DFT results

According to r²SCAN, Sb on Ga's site in zinc-blende GaP [F-43m] (charge +2) (remark: such values missed their lab check, which had only other elements; one k-point can split like atoms by about 0.3 eV) has a P 2p binding-energy shift from the defect-free crystal in the initial-state approximation (average of 4 atoms 2.5 Å from the defect center) of 1.35 eV and a Ga 2p binding-energy shift from the defect-free crystal in the initial-state approximation (average of 11 atoms 3.9 Å from the defect center) of 0.65 eV.